{"formula": "Cu2YO4", "sg": "C2/c, No. 15", "case": "Cd on the Cu site, substituted fraction x = 1/8", "xc": "r2SCAN", "average DOS within approximately ±0.4 eV of the Fermi level [states/eV per atom]": 0.124, "spin polarisation in the vicinity of the Fermi level [%]": 52.55, "total spin moment per cell [μB]": 3, "maximum local spin moment [μB]": 0.578}